Calculations on SiSeS in P-4m2 with rev-vdW-DF2 yield an incompressibility of 34 GPa. With MACE-MPA-0 (machine-learned potential), we obtain for TiNiSi3 in Cmmm an incompressibility of 128 GPa.